Calculated properties

According to r2SCAN, rhombohedral WS2 (remark: doubtful: it includes the strain energy of another functional's geometry) has an energy relative to the 2H phase of 2.01 meV/atom.